{"formula": "Al₂ScSn", "sg": "P4/mmm, tetragonal", "xc": "PBEsol", "E_f [eV/atom]": -0.39}
{"formula": "Au₃In₂Sn", "sg": "R32, rhombohedral", "xc": "TM", "remark": "doubtful: it relaxed to a cell whose proportions differ from the given one's by over 8%", "E_f [eV/atom]": -0.06}
{"formula": "PbInN", "sg": "P4/nmm", "xc": "optB86b-vdW", "E_f [eV/atom]": 0.39}
{"formula": "CdZn4S4Te", "sg": "R3m", "xc": "r2SCAN+rVV10", "E_f [eV/atom]": -0.83}
{"formula": "La2YSc", "sg": "Pmmm", "xc": "rev-vdW-DF2", "E_f [eV/atom]": 0.04}
{"formula": "LaYAuGe", "sg": "Amm2", "xc": "HSE06", "E_f [eV/atom]": -0.92}
{"formula": "hafnium germanate (HfGeO₄)", "sg": "I4₁/amd, tetragonal", "xc": "WC", "remark": "doubtful: it includes the strain energy of another functional's geometry", "E_f [eV/atom]": -2.61}
{"formula": "Au₃VS₂Te₂", "sg": "Cmm2, orthorhombic", "xc": "mBEEF", "E_f [eV/atom]": -0.35}
{"formula": "YZnPO", "sg": "R-3m", "xc": "PBEsol", "E_f [eV/atom]": -1.93}
{"formula": "Rh₂In₂Sn", "sg": "P3̄m1, trigonal", "xc": "LDA", "remark": "doubtful: it includes the strain energy of another functional's geometry", "E_f [eV/atom]": -0.43}
{"formula": "wurtzite beryllium sulfide", "xc": "r2SCAN", "E_f [eV/atom]": -1.23, "measured": "BeS (zincblende, F-43m): formation enthalpy -56 kcal/mol, or -1.21 eV/atom (298.15 K, solution calorimetry)"}
{"formula": "Sc₄Ga₃N₇", "sg": "R3m, rhombohedral", "xc": "r2SCAN", "E_f [eV/atom]": -1.30}